Formula	Symmetry	System	Method	Remark	Base-10 logarithm of the mass-action constant for pair formation at 100 °C (dilute solution, concentrations per host atom)	Base-10 logarithm of the mass-action constant for pair formation at 400 °C (dilute solution, concentrations per host atom)
Ir	Fm-3m	Cu-O pair (Cu on Ir's site and O off-centre on a vacant Ir site), 108-site supercell	RPBE on rescaled r²SCAN geometries	not checked against measurements; may include binding to the vacancy beside O; only an order of magnitude, with no vibrational entropy	3.3	2.2
molybdenum	Im-3m	O_i–P_Mo defect pair, 108 atoms in the defect-free supercell	RPBE on rescaled r²SCAN geometries	not checked against measurements; the interaction reaches far, so further shells and periodic images may matter; only an order of magnitude, with no vibrational entropy	10.4	6.0